DFT results

Y6ZnHg3In2 (space group I4mm, no. 107) by DFT-LDA (remark: doubtful: it includes the strain energy of another functional's geometry) -> formation energy referenced to the P4/mmm phases of Y3Zn2In and Y3Hg2In 5.015 meV atom⁻¹
Y3ZnHgIn (space group I4/mmm, no. 139) by LDA (VWN) (remark: doubtful: it includes the strain energy of another functional's geometry) -> formation energy referenced to the P4/mmm phases of Y3Zn2In and Y3Hg2In 11.45 meV atom⁻¹